r²SCAN predicts that Ca3InO (11-20) (P6_3/mmc) (d_slab = 6.8 Å) has a work function of 3.31 eV.
GGA-PBEsol gives the (11-20) surface of RbK2Bi (P-6m2) (9.3 Å film) (remark: doubtful) a work function of 2.68 eV.
r2SCAN+rVV10 gives the (010) surface of BaIrP (Cmce) (7.7 Å film) a work function of 4.00 eV.
HSE gives a (110) film of Ni2CuSb (about 10 Å thick, with Zn for the outermost Cu) a work function of 4.57 eV.
HISS gives AuSn4Sb (001) (C2/c) (d_slab = 5.9 Å) (remark: doubtful) a work function of 4.46 eV.
rev-vdW-DF2 gives SrMg4 (110) (I4/m) (d_slab = 5.1 Å) a work function of 3.67 eV.
BEEF-vdW predicts that In2SbSe (110) (P4/mmm) (d_slab = 8.9 Å) (remark: doubtful) has a work function of 4.45 eV.
HSEsol predicts that the (100) surface of Se (Cmcm) (12.4 Å film) (remark: doubtful) has a work function of 4.91 eV. In the lab, Se (phase not stated) shows a work function of 5.9 eV (clean surface in vacuum).
r2SCAN+SOC predicts that ordered Ta0.5Nb0.5Mo (110) (P4/mmm) (d_slab = 4.5 Å) has a work function of 4.51 eV.
LDA predicts that a (110)-oriented film of BaCd (~9 Å thick, outermost Ba replaced by Sr) has a work function of 3.09 eV.
GGA-PBEsol predicts that HfNb5C4 (100) (C2/m) (d_slab = 19.9 Å) has a work function of 4.22 eV.
r²SCAN predicts that MgSc6Cu5 (010) (Cmmm) (d_slab = 6.9 Å) has a work function of 3.49 eV.
r2SCAN+rVV10 gives Ni3CuSn3 (010) (Cm) (d_slab = 6.1 Å) a work function of 4.54 eV.
HSE gives Pt2Pd (110) (I4/mmm) (d_slab = 7.8 Å) a work function of 5.46 eV.
r²SCAN gives Y6RuSb2 (10-10) (P-62m) (d_slab = 7.0 Å) a work function of 2.97 eV.
r²SCAN predicts that CoPd2Al3 (110) (P4/mmm) (d_slab = 4.1 Å) (remark: doubtful) has a work function of 4.83 eV.
LAK gives B2PSb (11-20) (R3m) (d_slab = 5.2 Å) a work function of 5.34 eV.
LDA gives a 2D sheet of TiBi (P4/nmm) (2-layer-thick film) a work function of 4.56 eV.
HISS gives LuPb2 (100) (I4/mmm) (d_slab = 11.5 Å) a work function of 3.57 eV.
HSE gives Sc2Ni2Si (010) (C2/c) (d_slab = 10.0 Å) a work function of 3.73 eV.
GGA-PBEsol gives Ca3Al2Si2 (010) (Immm) (d_slab = 4.5 Å) a work function of 2.71 eV.
r²SCAN predicts that a (11-20)-oriented film of RuCo2PtAl4 (approximately 8 Å thick, {110} in cubic notation, with gallium replacing the outermost aluminum) has a work function of 4.89 eV.
vdW-DF-cx predicts that LaIr2B2C (100) (I4/mmm) (d_slab = 7.7 Å) has a work function of 3.94 eV.
HSE predicts that ZrPtZnIn (110) (F-43m) (d_slab = 4.6 Å) has a work function of 4.35 eV.